| Compound | System | Method | Remark | Quadrupole coupling C_Q of ⁷¹Ga [MHz] |
|---|---|---|---|---|
| low-density amorphous InGaZnO4 (5.24 g/cm³) | Ga atom (bonded to 4 O; 3.81 Å from the defect) at interstitial H (charge +1; as a hydroxyl; nearest metals Ga at 2.4 Å, Ga at 2.5 Å, Ga at 2.5 Å, Ga at 2.6 Å and Zn at 2.8 Å) | LAK on r²SCAN geometries | such values missed their lab check; a learned potential made the glass | 18.7 |